Calculations on Au3RbS2 in No. 12 with PET-MAD-S 1.6 (machine-learned potential) (remark: without LO-TO splitting) yield a highest zone-center phonon frequency of 380 cm⁻¹.